Calculated properties

Compound & Space group & Case & Functional & Remark & Result \\
\hline
low-cristobalite SiO$_{2}$(101) (single-silanol coverage: 4.9 nm⁻²) & - & band of the Hf-O stretch of OH bonded to Hf (the 3rd highest in wavenumber of 3 such; 2 modes per cell) at the reacting site before the step Hf-O-H* + HfCl4 → Hf-O-HfCl3* + HCl (earlier: HfCl4 binds at O-H and loses Cl as HCl, then H2O replaces the grafted group's Cl with OH, releasing HCl (three times)), in-plane cell area of 1.6 nm² & r2SCAN+rVV10 & such values missed their lab check in r2SCAN+rVV10 & ν̃_harm of the band's lowest-wavenumber component 536 cm⁻¹; highest harmonic frequency in the band 552 cm⁻¹; harmonic wavenumber for polarization perpendicular to the surface 538 cm⁻¹; IR frequency in the harmonic approximation, with the E-field along the surface 546 cm⁻¹ \\
freestanding ZnO thin film with (10$\bar{1}$0) orientation and 6 cation layers derived from the wurtzite structure (P63mc) & - & 2×1 supercell, 2 HCl adsorbed on each surface per 34 Å² cell & one-shot HSE06 on r2SCAN+rVV10 orbitals and geometries & not checked against measurements; sensitive to the arrangement of H; the k-mesh can miss a band edge & average ionization potential of the two surfaces 8.57 eV; EA (average of both surfaces) 5.81 eV; theoretical energy gap (counting any surface states) 2.8 eV \\
the MnP-type NiSi(010) / 7 atomic planes of N-terminated rock-salt TiN(111) / bcc Mo(110) junction & - & listed from the bottom up, matched at 5:19:20 surface cells, strained by up to 3%, close-packed rows parallel & r2SCAN + Landauer transport & this method missed its lab check on sharp joins of pure metals; an idealized interface; a lower structure may exist & area-specific resistance 4.73 fΩ m²; average electron reflection probability R from the lower NiSi side 70.8 %; 1 − T̄ for electrons incident from the upper Mo (T̄ = mean transmission probability) 85.4 %; Landauer conductance per unit area 0.1652 ×10¹⁵ S/m² \\
surface reaction Pt(CH$_{2}$CHCH$_{2}$)$_{2}$(ads) + H(ads) → Pt(CH$_{2}$CHCH$_{2}$)(ads) + CH$_{3}$CHCH$_{2}$(ads) on Si-terminated PtSi(011) (lattice parameters b < a < c) & - & - & RPBE//rev-vdW-DF2 & this method puts whole depositions too far uphill & energy change of the surface reaction, each species adsorbed on its own -0.14 eV \\
the gas-phase ion-pair formation e⁻ + CHClBrI → CHBrI⁺ + Cl⁻ + e⁻ & - & - & r2SCAN-D4//ωB97X-D3(BJ) & not checked against measurements & thermodynamic threshold (T = 0 K) 7.36 eV \\
the reaction ZnO* → Zn* + O* on Ru(0001) & - & - & harmonic transition-state theory on optB88-vdW//rev-vdW-DF2 & the same calculation in rev-vdW-DF2 missed its lab check on barriers; no saddle, as the path falls straight to the products; a reactant or product has no intact minimum & log10 of the reverse rate constant in s⁻¹ at 300 °C, per site at unit coverages 8.0 \\
gas-phase dipolar dissociation e⁻ + Te(NH$_{2}$) → Te⁺ + NH$_{2}$⁻ + e⁻ & - & - & CCSD(T)//ωB97X-D3(BJ) & not checked against measurements & thermodynamic threshold (T = 0 K) 10.30 eV \\
bare Cu(111) & - & reaction SiMe3Cl → SiMe3* + Cl* (SiMe3Cl = chlorotrimethylsilane), 0.88 nm² cell & r2SCAN+rVV10 & not checked against measurements & adsorbed-product state energy with respect to the isolated reactants -1.01 eV \\
the gas-phase reaction ReCp(CO)2(SMe2) → ReCp(CO)2 + Me2S & - & - & a collision-limit estimate on PBE0-D3(BJ) & not checked against measurements & common logarithm of an upper bound on the high-pressure-limit rate constant in s⁻¹ at 200 °C -4.2; common logarithm of an upper bound on the high-pressure-limit rate constant in s⁻¹ at 300 °C -0.2; common logarithm of an upper bound on the high-pressure-limit rate constant in s⁻¹ at 400 °C 2.6 \\
otherwise H-covered silicon(001)-2×1, strained by −3.0% in-plane & - & reaction Cl* + H* → HCl(g) (recombinative desorption) with one atom from each of two neighbouring top atoms that aren't dimerised (SiH-Cl and SiH-H), A = 2.22 nm² per surface cell & transition-state theory on RPBE//r2SCAN+rVV10 & r2SCAN+rVV10 missed its lab check on barriers; a lower path may exist & lg(k/s⁻¹) at 400 °C -0.8; lg(k/s⁻¹) at 600 °C 2.4; lg(k/s⁻¹) at 800 °C 4.3; lg(k/s⁻¹) at 1000 °C 5.7 \\
H interstitial in low-density amorphous InGaZnO$_{4}$ (5.53 g/cm³) & - & 168-atom supercell, sample 8, E$_{F}$ at the CBM, referenced to ½H$_{2}$ & HISS & a learned potential made the glass; not checked against measurements & formation energy at the most stable site in charge state +1 -0.82 eV; minimum formation energy across sites in the -1 charge state, excluding non-hydride configurations at -1 0.01 eV \\
bare GaAs(110) & - & etch step HBr(g) → Br (on 1 Ga) + H (on 1 As) (HBr splitting its H-Br bond, starting over Ga and As), 1.35 nm² cell & r2SCAN+rVV10 & charges from the smooth valence density & net Bader charge on the atoms originating from the gas, with the products adsorbed -0.73 e \\
OH-terminated amorphous HfO$_{2}$ (6.7 OH nm⁻²) & - & reaction [C6H6N]* + Hf(MeCp)2Me2 → Me* + [C6H6N]Hf(MeCp)2Me (Hf(MeCp)2Me2 = dimethylbis(methylcyclopentadienyl)hafnium) at a full inhibitor layer of aniline (bound by aniline + OH* → C6H6N* + H2O; 4.2 per nm²), A = 1.19 nm² per cell & HSE06-D3(BJ)//r2SCAN+rVV10 & not checked against measurements; a higher saddle may lie on the way; crowded by its periodic images; from a constrained structure, not a true saddle; one patch of a glass that a learned potential made & activation energy E$_{a}$ referenced to the adsorbed state 2.28 eV \\
polar orthorhombic (Pca21) ZrO2 with Ce on 12.5% of the cation sites & - & (001) film at -2% biaxial strain, one quasi-random Zr28Ce4O64 cell, single domain, axis 1 the long one and 3 along the polarization as counted from fluorite & r2SCAN+rVV10 & not checked against measurements & piezoelectric coefficient e$_{33}$ -1.08 C/m²; piezoelectric coefficient e$_{31}$ -0.57 C/m²; piezoelectric coefficient e$_{32}$ -1.87 C/m²; piezoelectric coefficient e$_{15}$ 0.04 C/m²; piezoelectric coefficient e$_{24}$ 0.85 C/m² \\
bare NiAl(110) & - & surface Al atom (bonded to 6 Ni and 2 Al, and to F of the adsorbate; 0.1 Å above the adsorbate-free surface's top heavy atom) beside reacted CF2 (split into CF (on Al and Ni) and F (on Al)), coverage 1.08 per nm² & r2SCAN ΔSCF on r2SCAN+rVV10 geometries & its lab check passed, but had no case like this; other products may be lower & Al 2p3/2 BE shift from the substrate signal 0.50 eV; initial-state contribution to the substrate-referenced aluminum 2p3/2 binding-energy shift 0.63 eV; Al 2p3/2 final-state shift vs. the substrate line -0.13 eV \\
amorphous In-Ga-Zn oxide (In:Ga:Zn = 3:1:2) & - & Ga atom (neighbours O at 1.84, 1.85 and 1.89 Å; H at 1.55 Å; nearest metal Ga at 3.00 Å; 1.55 Å from the defect) at an O vacancy holding one H (charge -1; as H on metal; the missing O was bonded to 2 In and 1 Ga; nearest metals Ga at 1.8 Å, In at 2.2 Å, In at 2.4 Å, Ga at 3.4 Å and Zn at 3.5 Å) & r2SCAN & such values missed their lab check; a learned potential made the glass; it may ionize in a larger cell; metals trap two of the electrons, and in HSE06 such forms are almost never as stable as charge +1 & quadrupole interaction constant C_Q of the ⁷¹Ga nucleus -22.9 MHz; asymmetry η$_{Q}$ of the quadrupole coupling tensor 0.23 \\
isolated Ar atom on suspended monolayer h-BN with one N monovacancy & - & the relaxed defect's two sides differ, and one is called the upper & r2SCAN+rVV10 & - & zero-point contribution to the permeation TS energy with respect to the isolated gas-phase species 0.038 eV \\
an O vacancy with added N near the interface of amorphous SiO2 on amorphous InGaZnO4 (model 2) & - & 1.3 Å into the amorphous InGaZnO4 from interface 2 & HSE06 & one site in one model; the glass itself may hold the carrier; includes a wider rearrangement of the stack; this method missed its lab check & thermodynamic transition level ε(+2/-1) relative to the valence band maximum of amorphous InGaZnO$_{4}$ 2.12 eV \\
gaseous GeCl3(OAc) & - & name: (acetato)trichlorogermane & ωB97M-V//ωB97X-D3(BJ) & not checked against measurements & vertical ionization potential 10.83 eV; adiabatic ionization potential 10.09 eV; EA (vertical) 0.21 eV; adiabatic electron affinity (AEA) 1.85 eV; vertical detachment energy of the anion 3.63 eV \\
clean Mo(110) & - & reaction [O]* + Mo(CO)6 → [O]Mo(CO)5* + CO at a full inhibitor layer of CF3COOH (bound by CF3COOH → C2OF3* + O* + ½ H2; 3.9 per nm²), cell footprint 1.54 nm², gas pressure set to 10 Pa & transition-state theory on optB88-vdW//r2SCAN+rVV10 & not checked against measurements; with estimated vibrations & base-10 logarithm of the per-site net rate in s⁻¹ at 150 °C, assuming no competing reactions -19.7; base-10 logarithm of the per-site net rate in s⁻¹ at 250 °C, assuming no competing reactions -16.6; base-10 logarithm of the per-site net rate in s⁻¹ at 350 °C, assuming no competing reactions -14.5 \\
amorphous oxide of Ga and Zn in the atomic ratio 5:1 & - & O vacancy holding one H (charge 0; as H on metal; the missing O was bonded to 3 Ga; nearest metals Ga at 1.7 Å, Ga at 1.8 Å, Ga at 2.4 Å, Ga at 3.4 Å and Ga at 3.7 Å) & HSE06 on r2SCAN geometries & not checked against measurements; a learned potential made the glass; this form is never the stable one in HSE06 & square root of the second central moment of the full EPR spectrum due to In, Ga and H hyperfine interactions 52.8 mT; rms width of the whole ESR spectrum from In, Ga and H hyperfine coupling with the dominant nucleus omitted 24.1 mT; participation ratio P of the spin distribution (~170-atom cell, whole cell = 1) 0.040 \\
Sn at the coherently matched interface of an h-BN bilayer with Cu(111) & - & area per solute 0.66 nm², supercell with 1:1 surface cells, rotation angle 0°, in-plane strains in BN of 0.7% and 0.7% & r2SCAN+rVV10 & not checked against measurements; an idealized interface, with no sites tried inside the BN & E$_{seg}$,FS (solute, bulk Cu substitutional site to Cu fracture surface, negative if bound) -1.53 eV \\
h-BN & P63/mmc & Si on N's site & DD-RSH-CAM & - & minimum Si–N interatomic distance in charge state +3 1.91 Å; Si dopant offset from the lattice site at q = +3 1.13 Å; minimum Si–B interatomic distance in charge state +1 1.89 Å; Si dopant offset from the lattice site at q = +1 1.26 Å; minimum Si–B interatomic distance in charge state 0 1.88 Å; Si dopant offset from the lattice site at q = 0 1.07 Å \\
SiH2I adsorbed on Mo/Si-terminated tetragonal MoSi2(110) & - & - & rev-vdW-DF2 & this method missed its lab check; some starts fell apart, so it may be short-lived & formation energy taking SiH$_{4}$(g), HI(g) and H$_{2}$(g) as reference states -2.42 eV \\